Computed values

With DFT-r2SCAN, we obtain for neutral iridium on the yttrium site in Ca1 Ir4 Y1 (F-43m) (24-atom supercell) an average DOS within approximately ±0.4 eV of the Fermi level of 0.776 states/eV per atom.
Calculations on Ru2CoAl3 (P-3m1) with DFT-HSE06 yield an average DOS within approximately ±0.4 eV of the Fermi level of 0.307 states/eV per atom.